r2SCAN run on titanium disilicide (#63), vacancy-mediated migration of cobalt, on Si's site, paired with a vacancy of Si, axes a < c < b finished: Bader charge of Co (in the lowest state) = -0.47 e, magnetic moment of Co (in the lowest state) = 0.85 μB, relaxation volume (in the lowest state) = -6.5 Å³, shortest Co-Si distance (in the lowest state) = 2.39 Å, shortest Co-Ti distance (in the lowest state) = 2.50 Å
transition-state theory on HSE06//r2SCAN+rVV10 with r2SCAN+rVV10's prefactor run on single hydrogen adatom on a bare GaN(10-10) surface (remark: the same calculation in r2SCAN+rVV10 missed its lab check on barriers; the saddle lies beneath the surface) finished: rate per path of hopping in the second easiest direction (25 °C) = 2.7e-25 s⁻¹, rate per path of hopping in the second easiest direction (100 °C) = 1.1e-17 s⁻¹, rate per path of hopping in the second easiest direction (250 °C) = 4.9e-09 s⁻¹, rate per path of hopping in the second easiest direction (400 °C) = 0.00032 s⁻¹
rev-vdW-DF2//r2SCAN+rVV10 run on clean NiO(100) slab, etch step *OH + *OH → *O + H2O(g) (H2O forming from OH and a neighbouring OH; once the site has reacted with 2 HBr), 1.38 nm² cell (remark: not checked against measurements; no Hubbard U; the initial surface may have a lower form) finished: activation barrier = 0.80 eV, reverse barrier (from the adsorbed products) = -0.03 eV
r2SCAN run on molybdenum interstitial in amorphous SiBCN with 8% hydrogen, charge 0, mean over cells (remark: the glass is a bond-switching model; an electronic state is unsure; a saddle is unconfirmed) finished: strain energy of the glass (at the transition state of migration) = 6.40 eV
r2SCAN run on rutile GeO2 (P42/mnm), Sn on Ge's site next to a vacancy of Ge, in the lowest form on its migration path (remark: a rival form or path lies close; not checked against measurements) finished: relaxation volume (charge -4, Fermi level at the valence band top) = 18.8 Å³, relaxation volume (charge -4, Fermi level at the conduction band bottom) = -14.1 Å³
r2SCAN run on gallium(III) arsenide, pair made of silicon incorporated on the gallium sublattice and a gallium vacancy defect, charge -2, Cs symmetry, atom: the defect's Si, with 4 As as neighbours finished: on-site force constant (stiffest axis, with all other atoms held) = 12.9 eV/Å², on-site force constant (middle axis, with all other atoms held) = 10.9 eV/Å², on-site force constant (softest axis, with all other atoms held) = 10.8 eV/Å²
HSE06 run on an O vacancy near the interface of amorphous La2O3 on amorphous HfO2, 4.1 Å into the amorphous HfO2 from interface 2, at a site bonded to 3 Hf (remark: one site in one model) finished: net spin moment (charge state +2) = 0.00 μB, shortest distance across the vacancy, Hf-Hf (charge state +2) = 3.67 Å
r2SCAN with HSE06 band edges run on YAG (yttrium aluminum garnet), iron interstitial (remark: a lower state may be missing; less sure for a partly filled d or f shell; an unsure finite-size correction; the host's gap may be too narrow) finished: transition level above valence band (+3/+2) = 2.16 eV, transition level below conduction band (+3/+2) = 4.09 eV
TASK run on 2 H at a regular C–C bond near the interface of SiO2 on polar-faced 4H-SiC [model 4], 1.1 Å into the 4H-SiC from interface 1, the Si face, (0001), of 4H-SiC against SiO2 (remark: one site in one model; a metastable level in HSE06; the same calculation in HSE06 missed its lab check) finished: transition level above valence band of 4H-SiC (-1/-2) = 2.21 eV
optB88-vdW//rev-vdW-DF2 run on CH3OH* → CH2OH* + H* on acac-precovered Rh(111) (1.9 acac/nm²), 1.57 nm² cell, acac: acetylacetonate (remark: the same calculation in rev-vdW-DF2 missed its lab check on clean surfaces' barriers; the barrier may be too high, as the path starts above the reactants' lowest state) finished: activation barrier from the adsorbed reactant = 0.87 eV, reverse activation barrier from the separately adsorbed products = 0.54 eV
RPBE run on Ag at the Ir(111)/β-Si3N4(0001) coincidence interface, one solute atom per 1.60 nm², matched at 25:3 surface cells, rotated by 30°, Si3N4 strained by 3.2% and 3.2% (remark: not checked against measurements; an idealized interface, with no sites tried inside the Si3N4) finished: segregation energy from a substitutional site in bulk Ir (negative if bound) (most stable site) = -1.34 eV
G0W0@ωB97X-D3(BJ)//ωB97X-D3(BJ) run on gaseous Zr(MeCp)(OMe), name: methoxo(methylcyclopentadienyl)zirconium (remark: not checked against measurements) finished: binding energy of occupied level 1 (counted from the highest, with levels of like energy grouped) = 5.7 eV, binding energy of occupied level 2 (counted from the highest, with levels of like energy grouped) = 6.1 eV, binding energy of occupied level 3 (counted from the highest, with levels of like energy grouped) = 8.7 eV, binding energy of occupied level 4 (counted from the highest, with levels of like energy grouped) = 8.8 eV, binding energy of occupied level 5 (counted from the highest, with levels of like energy grouped) = 10.3 eV, binding energy of occupied level 6 (counted from the highest, with levels of like energy grouped) = 12.6 eV
ωB97X-D3(BJ) run on the gas-phase protolysis Sn(CH3)4 + PH3 → Sn(CH3)3(PH2) + CH4 finished: reaction entropy at 298 K and 1 bar = 8.5 J/(mol K), zero-point contribution to the reaction enthalpy = 6.1 kJ/mol
rev-vdW-DF2 on r2SCAN+rVV10 geometries run on Si4O5N2 in the amorphous state, reaction Si-O + HBr → Si-Br + H-O of one molecule with one Si-O bond, at one 1.62 Å bond picked for a low transition state, with the attacked Si bonded to 2 O and 2 N, and the leaving O to 2 Si at an angle of 132° to the bond (remark: not checked against measurements; a learned potential made the glass) finished: energy of the molecule beside the bond before it reacts (relative to the free gas and the empty glass) = -0.34 eV
rev-vdW-DF2 run on alpha-cristobalite SiO2 (101) surface carrying 4.9 × 10¹⁴ single silanols/cm², band of the antisymmetric deformation of CH3 bonded to O (2 modes per cell) at the reacting site after the step O-HfCl3* + MeOH → O-HfCl2(OMe)* + HCl (earlier: HfCl4 binds at O-H and loses Cl as HCl), 1.6 nm² cell (remark: such values missed their lab check in r2SCAN+rVV10; the product may have lower forms) finished: harmonic wavenumber (intensity-weighted mean) = 1441 cm-1
r2SCAN molecular dynamics run on amorphous HfO2 with 6.7 OH per nm², then modified (OH replaced by Cl: 3.3 per nm²), recoil ejection of HfCl from the surface, kick along the outward normal to the group HfCl as a whole with ligands that it shared with its neighbours, which has 5 Hf-O, 1 Hf-Cl and 1 Cl-Hf bonds to the surface and whose Hf lies 3.39 Å below the highest atom, 1.19 nm² cell at 0 K (remark: not checked against measurements; a learned potential made the glass) finished: outward kinetic energy left to the HfCl2(OH)2 once it has escaped (estimated after a recoil of 14.97 eV) = 0.89 eV, outward kinetic energy left to the HfCl2(OH)2 once it has escaped (estimated after a recoil of 15.79 eV) = 1.09 eV, outward kinetic energy left to the HfCl2(OH)2 once it has escaped (estimated after a recoil of 21.43 eV) = 4.91 eV, outward kinetic energy left to the HfCl2(OH)2 once it has escaped (estimated after a recoil of 29.68 eV) = 9.19 eV